Calculated properties

crystal  space group  system  theory  remark  result
wurtzite SiC  -  sheared by +1.5% between the [1-100] and [0001] axes  MEAM (force field)  -  ΔE vs. the undeformed cell 0.757 meV/atom; shearing stress 1.554 GPa
Ga7P6As  Imm2  +2% uniaxial strain along [100], other dimensions held  GFN1-xTB (tight binding)  -  ΔE vs. the undeformed cell 3.351 meV/atom; uniaxial stress (+ tensile, − compressive) 2.316 GPa
Ti3CN2  No. 71  -1.2% (010) biaxial strain  GFN1-xTB (tight binding)  -  ΔE vs. the undeformed cell 3.511 meV/atom; ⟨σ∥⟩ (tension positive) -5.326 GPa
Ga2PAs  No. 31  -1% (001) biaxial strain  MACE-MPA-0 (machine-learned potential)  -  ΔE vs. the undeformed cell 1.605 meV/atom; ⟨σ∥⟩ (tension positive) -1.166 GPa
LiSb2  Cmcm  +1.5% biaxial strain in the (100) plane, other dimensions held  PET-OMat-S (machine-learned potential)  -  ΔE vs. the undeformed cell 2.735 meV/atom; ⟨σ∥⟩ (tension positive) 1.119 GPa
Ti2Pt2GeSi  No. 160  (0001) plane strained biaxially by +1.6%, remaining dimensions unchanged  optB88-vdW  doubtful: it includes the strain energy of another functional's geometry  ΔE vs. the undeformed cell 8.639 meV/atom
GaAl3P2As2  No. 6  (001) plane strained biaxially by +2%, remaining dimensions unchanged  GGA-PBE  -  ΔE vs. the undeformed cell 9.309 meV/atom; ⟨σ∥⟩ (tension positive) 3.283 GPa
Zn2Hg2S2TeSe  No. 6  (001) plane strained biaxially by -1.5%, remaining dimensions unchanged  GGA-PBE  -  ΔE vs. the undeformed cell 4.672 meV/atom; ⟨σ∥⟩ (tension positive) -1.834 GPa
Cu2Al3  No. 164  -0.8% (0001) biaxial strain  PET-OMat-S (machine-learned potential)  -  ΔE vs. the undeformed cell 1.366 meV/atom; ⟨σ∥⟩ (tension positive) -1.876 GPa
MoSiC2  No. 186  -1% uniaxial deformation along [0001]  PET-OMat-S (machine-learned potential)  -  ΔE vs. the undeformed cell 1.208 meV/atom; uniaxial stress (+ tensile, − compressive) -3.149 GPa
wurtzite MgTe  -  -0.75% (0001) biaxial strain  MACE-MPA-0+D3(BJ) (machine-learned potential)  -  ΔE vs. the undeformed cell 0.847 meV/atom; ⟨σ∥⟩ (tension positive) -0.558 GPa
TiPtSi  No. 62  (001) plane strained biaxially by -4.5%, remaining dimensions unchanged  GGA-PBEsol  -  ΔE vs. the undeformed cell 95.02 meV/atom; ⟨σ∥⟩ (tension positive) -26.11 GPa
TaNbWC3  No. 156  -1% (0001) biaxial strain  PET-OMat-S (machine-learned potential)  -  ΔE vs. the undeformed cell 3.428 meV/atom; ⟨σ∥⟩ (tension positive) -5.043 GPa
rock-salt ZnO  Fm-3m  +1.6% biaxial strain in the (001) plane, other dimensions held  PET-OMat-S (machine-learned potential)  -  ΔE vs. the undeformed cell 5.321 meV/atom; ⟨σ∥⟩ (tension positive) 5.036 GPa
Ga4AlAs4Sb  No. 44  -1.2% uniaxial deformation along [001]  GGA-PBE  -  ΔE vs. the undeformed cell 0.765 meV/atom; uniaxial stress (+ tensile, − compressive) -0.800 GPa
lambda-MnO2  -  (001) plane strained biaxially by -2.25%, remaining dimensions unchanged  CHGNet 0.3.0+D3(BJ) (machine-learned potential)  -  ΔE vs. the undeformed cell 6.205 meV/atom; ⟨σ∥⟩ (tension positive) -4.038 GPa